Calculated properties

Calculations on Sn_Ge (site 5 of 5) in Ge5 Si7 (space group R3) (1 out of 10) with LDA (remark: doubtful: it includes the strain energy of another functional's geometry) yield a substitution energy of 0.39 eV.

With r2SCAN, we obtain for a neutral Si interstitial in YScSi2O7 (space group C2) (33-atom cell, from the pure elements) a formation energy of 5.30 eV.

Calculations on the (001) facet of WMo2Si6 (tungsten molybdenum silicide) (space group C222) (film 19.8 angstroms in thickness) with PBE (remark: doubtful: it includes the strain energy of another functional's geometry) yield a surface energy of 1.93 J/m².

With PBEsol, we obtain for Na4MgAu intermetallic (space group I422) a density of states within about 0.4 eV of the Fermi level of 0.385 states/eV per atom.

Calculations on the (010) facet of ordered Ge0.5Si0.5O2 (space group P2_1/c) (film 8.7 angstroms in thickness) with HSE06@PBE yield an electron affinity of 5.19 eV.

Calculations on Sr2HfRuO6 (strontium hafnium ruthenium oxide) (space group I4/m) with PBEsol yield a lattice constant a of 5.614 Å, a lattice constant c of 8.052 Å, a density of 7.208 g/cm³, a mean distance to the nearest neighbour of 2.108 Å and a shortest distance between two atoms of 1.972 Å.

Calculations on SnSiO4 (space group Cmmm) with HSE06@PBE yield a calculated smallest direct gap of 4.324 eV.

Calculations on ordered CoSi0.25Ge0.75 (space group Cm) with SevenNet-l3i5 (machine-learned potential) yield a bulk modulus of 156 GPa.

With PBE, we obtain for the (100) surface of T′-La2CuO4 (space group I4/mmm) (8.0 Å film) a work function of 4.55 eV.

With PBEsol, we obtain for Ga2 N5 Sb1 Sc1 Y1 (space group Imm2) (remark: doubtful: the cell and its end members may not have kept one structure) an energy of mixing from Sc2Ga2YN5 and Sb2Ga2YN5 in the I-4m2 structure of 8.605 meV/atom.

Calculations on Sb_As (q = 0) in As1 Ge2 Sb1 Te5 (space group P3m1) (36-atom simulation cell, with respect to the elemental phases) with LDA yield a formation energy of -0.19 eV.

Calculations on ordered Sr0.75Ca0.25Mg2 (space group P3m1) with PBE yield a density of 2.251 g/cm³, a mean distance to the nearest neighbour of 3.333 Å, a lattice constant a of 6.425 Å, a lattice constant c of 10.27 Å, a mean distance from Ca to its 16 nearest neighbours of 3.766 Å and a mean distance from Sr to its 16 nearest neighbours of 3.785 Å.

Calculations on the (11-20) facet of ferroelectric LiTaO3 (space group R3c) (film 7.7 angstroms in thickness) with PBE yield an electron affinity of 4.03 eV.

Calculations on the (111) facet of Rh (space group Fm-3m) (film 10.9 angstroms in thickness) with vdW-DF-C09 yield a density of states within about 0.2 eV of the Fermi level of 1.557 states/eV per atom.

With PBE, we obtain for a (10-11) slab of Te (approx. thickness 15 Å, S instead of the outermost Te) a density of states within about 0.2 eV of the Fermi level of 0.460 states/eV per atom.

With PW91, we obtain for the (100) surface of HfO2 (space group P42/nmc) (9.0 Å film) a calculated smallest direct gap of 3.389 eV. As measured, bulk HfO2 (phase not stated) has a smallest direct gap of 5.9 eV.

Calculations on a (111) slab of Pd (~9 Å thick) with PBEsol yield a calculated band gap of 0.00 eV.

Calculations on the (100) facet of ordered AlP0.8As0.2 (space group I-4) (film 4.4 angstroms in thickness) with HSE06 yield an electron affinity of 4.48 eV.

Calculations on the (11-20) facet of ordered NaLiTe0.5Se0.5 (space group R3m) (film 11.8 angstroms in thickness) with r2SCAN+D3(BJ) yield an electron affinity of 1.95 eV.

With PBEsol, we obtain for V_Cd (q = 0) (site 1 of 5) in Cd5 Se3 Te3 Zn1 (space group Cm) (36-atom simulation cell) a calculated widest gap near the Fermi level of 0.581 eV and a calculated gap between filled and empty levels of 0.000 eV.

Calculations on In_La in LaLuF6 (lanthanum lutetium fluoride) (space group P2/m) (1 out of 4) with PBEsol yield a substitution energy of 6.28 eV.

With PBE+D3(BJ), we obtain for NaLi5CdCl8 (sodium lithium cadmium chloride) (space group Immm) an electron effective mass of 0.50 electron masses.

Calculations on the (11-20) facet of ordered ZnS0.5Te0.5 (space group R3m) (film 6.1 angstroms in thickness) with revTPSS yield an electron affinity of 3.73 eV.

Calculations on the (11-20) facet of B1 Ga1 Sb2 (space group R3m) (film 4.0 angstroms in thickness) with r2SCAN yield an electron affinity of 4.10 eV.

Calculations on ordered Mg0.5Cd0.5GeO3 (space group R3) with RPBE yield a calculated band gap of 2.11 eV.

Calculations on the (010) surface of TiW2 (space group Cmmm) (20.2 Å film) with EAM (force field) yield a surface energy of 1.84 J/m².

Calculations on Ge_Si (q = 0) (site 2 of 3) in ordered Si0.75Ge0.25O2 (space group P1) (24-atom simulation cell) with HSE06@PBE yield a calculated widest gap near the Fermi level of 6.627 eV and a calculated gap between filled and empty levels of 6.627 eV.

With PBEsol, we obtain for the (010) facet of ordered PbZr0.5Ti0.5O3 (space group Amm2) (film 4.0 angstroms in thickness) an ionization energy of 5.00 eV.

With PBE, we obtain for O_i (q = 0) in cubic TaC (supercell of 32 atoms, under tantalum-rich conditions) a formation energy of 2.30 eV.

Calculations on the (001) facet of rutile ZnF2 (space group P4_2/mnm) (film 7.9 angstroms in thickness) with PBE yield an ionization energy of 7.67 eV.

With optB88-vdW, we obtain for a sheet of 2H-WTe2 (space group P63/mmc) (1 layer) a calculated smallest direct gap of 1.137 eV.

Calculations on V_S (q = 0) in a sheet of S1 Se1 W1 (36-atom simulation cell, with respect to the elemental phases) with PBE (remark: doubtful: it includes the strain energy of another functional's geometry) yield a formation energy of 2.86 eV.